formula & space group & functional & density of states within about 0.4 eV of the Fermi level [states/eV per atom] \\
\hline
CaGePRh$_2$ & #107 & HSE06 & 0.319 \\